- Al3Sc (Pm-3m), freestanding 2.36 nm (111) film, 10 atomic layers: PBEsol on rescaled r2SCAN geometries (remark: this method missed its lab check on elements' work functions) work function 4.36 eV
- TiSi2 (Fddd), unsupported nanowire of diameter 0.79 nm with its axis along [001], made, with a the shortest axis and c the longest, 30 atoms per repeat, as Ti10Si20: RPBE on rescaled r2SCAN geometries (remark: this method missed its lab check on elements' work functions; partly reconstructed from the ideal cut; counted from a Fermi level inside its gap) work function 3.84 eV
- N adatom layer on the (211) face of iridium, 1.09 nm² cell: rev-vdW-DF2 (remark: the surface itself rearranges) surface work function at 17.4 adsorbates/nm² 6.17 eV, average Bader charge per adsorbate at a coverage of 17.4 nm⁻² -0.73 e
- Mo(100) + 7.6 F/nm² (adsorbed on the bare surface), 0.79 nm² cell: rev-vdW-DF2//r2SCAN+rVV10 (remark: r2SCAN+rVV10 missed its lab check on level shifts; r2SCAN+rVV10's magnetism here may be an artefact) work function 5.48 eV, Δφ vs. the unmodified surface 1.12 eV
- atomic Pt overlayer on Si-terminated PtSi(011), with axes b < a < c, 1.58 nm² cell: rev-vdW-DF2 (remark: lies above a mixture of thinner and denser layers in rev-vdW-DF2) surface work function at 2.5 adsorbates/nm² 5.10 eV, average Bader charge per adsorbate at a coverage of 2.5 nm⁻² -0.69 e
- CuAl2 (I4/mcm), free-standing 1.91 nm diameter [001] nanowire, 96 atoms per repeat, as Al64Cu32: DFT-r2SCAN (remark: this method missed its lab check on elements' work functions) work function 4.39 eV
- MoP (P-6m2), free-standing 1.11 nm thick (0001) film, 7 atomic layers, both faces Mo-terminated, with 5.5 H atoms/nm² adsorbed in an ordered layer on the top face: DFT-r2SCAN (remark: this method missed its lab check on elements' work functions) (Φ_top + Φ_bottom)/2 4.13 eV
- SiH adlayer/HfSi(210) (Si-terminated, b < c < a), 1.07 nm² cell: rev-vdW-DF2 surface work function at 0.9 adsorbates/nm² 4.60 eV, average Bader charge per adsorbate at a coverage of 0.9 nm⁻² -0.43 e, surface work function at 3.7 adsorbates/nm² 4.38 eV, average Bader charge per adsorbate at a coverage of 3.7 nm⁻² -0.23 e, surface work function at 7.5 adsorbates/nm² 4.56 eV, average Bader charge per adsorbate at a coverage of 7.5 nm⁻² -0.25 e
- single Cr atom on freestanding pristine monolayer TiS2 in the 1T phase, where it lands, in a periodic sheet of 48 atoms: r2SCAN+rVV10 vacuum level on the atom's side minus Fermi level 5.26 eV
- MoSi2 (I4/mmm), freestanding 0.45 nm (110) film, 2 atomic layers: DFT-r2SCAN (remark: this method missed its lab check on elements' work functions) work function 4.13 eV
- P adatom layer on the (0001) face of cobalt, 0.85 nm² cell: rev-vdW-DF2 surface work function at 1.2 adsorbates/nm² 5.24 eV, average Bader charge per adsorbate at a coverage of 1.2 nm⁻² -0.19 e, surface work function at 4.7 adsorbates/nm² 5.34 eV, average Bader charge per adsorbate at a coverage of 4.7 nm⁻² -0.17 e, surface work function at 7.1 adsorbates/nm² 5.42 eV, average Bader charge per adsorbate at a coverage of 7.1 nm⁻² -0.10 e
- Pt(110) + 9.2 Cl/nm² (adsorbed on the bare surface), 0.87 nm² cell: RPBE//r2SCAN+rVV10 (remark: its electronic state is in doubt; r2SCAN+rVV10 missed its lab check on level shifts; r2SCAN+rVV10's magnetism here may be an artefact) work function 6.33 eV, Δφ vs. the unmodified surface 1.21 eV
- Al (Fm-3m), free-standing 0.69 nm thick (111) film, 3 atomic layers, with 7.3 Cl atoms/nm² adsorbed in an ordered layer on the top face: RPBE on rescaled r2SCAN geometries (remark: this method missed its lab check on elements' work functions; partly reconstructed from the ideal cut) (Φ_top + Φ_bottom)/2 4.35 eV
- an adlayer of atomic I on N-terminated ε-TaN(10-11), 1.12 nm² cell: rev-vdW-DF2 surface work function at 6.3 adsorbates/nm² 4.96 eV, average Bader charge per adsorbate at a coverage of 6.3 nm⁻² -0.40 e
- adlayer of Me-amd on Sc/Si-terminated ScSi(010) (axes c < a < b), 1.6 nm² cell, Me-amd: N,N'-dimethylacetamidinate: rev-vdW-DF2 (remark: a forced packing, past saturation; the program warned about an electronic state; may be far too high, as forms that rebuild the surface were set aside) surface work function at 5.0 adsorbates/nm² 2.88 eV, average Bader charge per adsorbate at a coverage of 5.0 nm⁻² -0.72 e
- RuAl (Pm-3m), unsupported nanowire of diameter 0.82 nm with its axis along [100], made, 12 atoms per repeat, as Al6Ru6: PBEsol on rescaled r2SCAN geometries (remark: this method missed its lab check on elements' work functions) work function 4.40 eV
- pseudomorphic W film on monolayer WSe2, 2 monolayers: r2SCAN+rVV10 work function 3.87 eV, minimum first-layer–substrate Se distance 2.69 Å, net atomic charge from Bader analysis, per first-layer atom 0.18 e, surface-layer spin moment per atom, magnitude, from Hirshfeld analysis 0.00 μB, surface-layer d-band centre with respect to the Fermi level 0.23 eV
- ruthenium (10-11) surface with adsorbed C2H5, 0.93 nm² cell: rev-vdW-DF2 surface work function at 1.1 adsorbates/nm² 4.66 eV, average Bader charge per adsorbate at a coverage of 1.1 nm⁻² -0.26 e, surface work function at 2.2 adsorbates/nm² 4.04 eV, average Bader charge per adsorbate at a coverage of 2.2 nm⁻² -0.28 e, surface work function at 3.2 adsorbates/nm² 3.81 eV, average Bader charge per adsorbate at a coverage of 3.2 nm⁻² -0.31 e
- NH2 overlayer on RhAl(110) with both Al and Rh exposed, 1.01 nm² cell: rev-vdW-DF2 (remark: the surface itself rearranges; at best metastable in rev-vdW-DF2) surface work function at 14.8 adsorbates/nm² 2.99 eV, average Bader charge per adsorbate at a coverage of 14.8 nm⁻² -0.68 e
- coherent epitaxial Nb film on Fe(100), 3 monolayers: r2SCAN+rVV10 work function 4.62 eV, minimum first-layer–substrate Fe distance 2.72 Å, net atomic charge from Bader analysis, per first-layer atom 0.29 e, surface-layer spin moment per atom, magnitude, from Hirshfeld analysis 0.09 μB, surface-layer d-band centre with respect to the Fermi level 0.83 eV
- Cu(111) + 9.1 Cl/nm² (adsorbed on the bare surface), 0.66 nm² cell: r2SCAN+rVV10 (remark: this method missed its lab check on level shifts) work function 5.98 eV, Δφ vs. the unmodified surface 1.04 eV
- lone hafnium adatom on suspended monolayer graphene with a subnanometre pore of one missing C6 ring, its 6 rim atoms replaced by oxygen, where it lands, in a periodic sheet of 66 atoms: r2SCAN+rVV10 vacuum level on the atom's side minus Fermi level 3.28 eV
- Si-terminated Mo3Si(110) with an adlayer of O atoms, 1.35 nm² cell: rev-vdW-DF2 (remark: lies above a mixture of thinner and denser layers in rev-vdW-DF2) surface work function at 3.0 adsorbates/nm² 5.02 eV, average Bader charge per adsorbate at a coverage of 3.0 nm⁻² -1.35 e, surface work function at 5.9 adsorbates/nm² 5.30 eV, average Bader charge per adsorbate at a coverage of 5.9 nm⁻² -1.35 e, surface work function at 8.9 adsorbates/nm² 5.59 eV, average Bader charge per adsorbate at a coverage of 8.9 nm⁻² -1.34 e
- initially bare CoSi2(111), ending in a Si-Co-Si trilayer, after adsorbing 12.8 F per nm², 1.10 nm² cell: RPBE//r2SCAN+rVV10 (remark: a rebuilt layer, which a real surface needn't reach) work function 6.51 eV, Δφ vs. the unmodified surface 1.46 eV
- coherent epitaxial Cu film on Ta(110), 1 monolayer: r2SCAN+rVV10 work function 3.74 eV, minimum first-layer–substrate Ta distance 2.57 Å, net atomic charge from Bader analysis, per first-layer atom -0.35 e, surface-layer spin moment per atom, magnitude, from Hirshfeld analysis 0.00 μB, surface-layer d-band centre with respect to the Fermi level -2.87 eV
- TiAl (P4/mmm), freestanding 0.69 nm (111) film, indices of the four-atom cell, 3 atomic layers: RPBE on rescaled r2SCAN geometries (remark: this method missed its lab check on elements' work functions) work function 4.20 eV
- bare NiAl(110) following hydrogen adsorption, 8.7 × 10¹⁴ cm⁻² H added, 0.92 nm² cell: rev-vdW-DF2//r2SCAN+rVV10 (remark: r2SCAN+rVV10 missed its lab check on level shifts) work function 4.44 eV, Δφ vs. the unmodified surface -0.45 eV
- pseudomorphic Ir on Ag(110), 2 monolayers: r2SCAN+rVV10 work function 5.58 eV, minimum first-layer–substrate Ag distance 3.11 Å, net atomic charge from Bader analysis, per first-layer atom -0.12 e, surface-layer spin moment per atom, magnitude, from Hirshfeld analysis 0.00 μB, surface-layer d-band centre with respect to the Fermi level -1.94 eV
- Al-terminated Al3Ti(110) with an adlayer of CH3CH(CH2)CH3, 1.4 nm² cell: rev-vdW-DF2 surface work function at 4.3 adsorbates/nm² 4.38 eV, average Bader charge per adsorbate at a coverage of 4.3 nm⁻² -0.68 e, surface work function at 5.0 adsorbates/nm² 4.17 eV, surface work function at 5.7 adsorbates/nm² 4.03 eV
- NiSi (Pnma), freestanding 3.06 nm (001) film, 44 atomic layers, both faces Si-terminated and cut 0.59 Å above the next Ni layer: PBEsol on rescaled r2SCAN geometries (remark: this method missed its lab check on elements' work functions) work function 4.55 eV
- Cp overlayer on the mixed Al/Co-terminated (110) face of CoAl, 0.91 nm² cell: rev-vdW-DF2 (remark: at best metastable in rev-vdW-DF2; a forced packing, past saturation) surface work function at 5.5 adsorbates/nm² 4.06 eV, average Bader charge per adsorbate at a coverage of 5.5 nm⁻² -0.57 e
- one Pd atom on free-standing graphene with a divacancy whose 4 rim atoms are replaced by N and O in turn, where it lands, in a periodic sheet of 70 atoms: r2SCAN+rVV10 vacuum level on the atom's side minus Fermi level 3.83 eV